Simulation summary

vacancy of O at the head-to-tail 90° domain wall on (101) in tetragonal PbTiO3, charge +2, defect at (0.5, 0, 0.5) of the non-polar parent's cell, one defect per 89 Å² of wall by r2SCAN+rVV10 (remark: not checked against measurements; the periodic cell distorts the wall's potential step; uncorrected for its images' field, which can attract the wall) → defect–domain-wall binding energy (positive = attractive) 0.236 eV, magnitude of ΔE between the domains on either side of the wall 0.001 eV